{"compound": "MoP₂", "space_group": "P6/mmm", "method": "HSE06", "D(E) averaged from about 0.2 eV below to about 0.2 eV above E_F [states/eV per atom]": 0.400}
{"compound": "SnCo₄U", "space_group": "F4̄3m", "system": "+1% uniaxial strain parallel to [111]", "method": "TASK", "D(E) averaged from about 0.2 eV below to about 0.2 eV above E_F [states/eV per atom]": 1.056}
{"compound": "AlGaCo", "space_group": "P4₂/mmc", "system": "+3% uniaxial strain parallel to [001]", "method": "LDA (VWN)", "D(E) averaged from about 0.2 eV below to about 0.2 eV above E_F [states/eV per atom]": 0.536}
{"compound": "PbIr₃Ca₂", "space_group": "R3̄m", "method": "vdW-DF-cx", "D(E) averaged from about 0.2 eV below to about 0.2 eV above E_F [states/eV per atom]": 0.917}